Simulation summary

At the r2SCAN+rVV10 level, the band of the O-H stretch of hydrogen-bonded OH bonded to two Al (one mode per cell) at the reacting site after the step O-H* + HfCl4 → O-HfCl3* + HCl on hydroxylated α-Al2O3(0001) with a bridging OH density of 15.3 nm⁻² (1.4 nm² cell) (remark: such values missed their lab check in r2SCAN+rVV10; the product may have lower forms) shows a band position (harmonic approximation) of 3708 cm^-1 and a harmonic band position after H → D exchange of 2701 cm^-1. At the r2SCAN+rVV10 level, Zn-Ge co-doped h-BN-like GaN (12.5% Zn, 12.5% Ge of cation sites), constrained to be planar (stress-free, one quasi-random Ga36Zn6Ge6N48 cell) (remark: not checked against measurements) shows an a of 3.305 Å and a cell parameter c of 4.699 Å. At the LAK on r2SCAN geometries level, a Ga atom (bonded to 4 O; 3.46 Å from the defect) at an O vacancy (charge +2; the missing O was bonded to 2 Ga and 1 Zn; nearest metals Ga at 2.1 Å, Ga at 2.5 Å, Zn at 2.6 Å, Ga at 2.9 Å and Ga at 3.3 Å) in amorphous gallium zinc oxide with an atomic Ga:Zn ratio of 5:1 (remark: such values missed their lab check; a learned potential made the glass; includes a lasting rearrangement of the glass) shows a gallium-71 quadrupolar coupling C_Q of -7.5 MHz. At the HSE06 hybrid DFT level, Sc on Hf's site next to W on Hf's site in HfZrO4 (space group Pc) (polar orthorhombic phase, Hf and Zr in alternate (001) planes, charge 0, spin 1/2, about C1 symmetry, nucleus: Sc with 7 O at 2.06 to 2.49 Å, part of the defect, 3.57 Å from the atom with the most spin) shows a Voronoi atomic spin population ρ of 0.001 electrons and a d-projected spin magnetization within the atom's PAW sphere of 0.001 electrons.